Computed values

compound  case  method  length of the N-C bond before it breaks [Å]
otherwise H-terminated GaN(0001)-(2×2) with N adatoms  reaction CH3* → CH3(g) (desorption of a radical) at a surface N adatom, neighbouring Ga atom carrying H, lateral cell area 1.05 nm²  r²SCAN+rVV10  1.46